{"compound": "In4BP4As", "space_group": "I-4m2", "system": "at 1 GPa", "method": "r2SCAN", "lowest Γ-point phonon frequency excluding acoustic modes (imaginary reported as negative) [cm-1]": 38.99}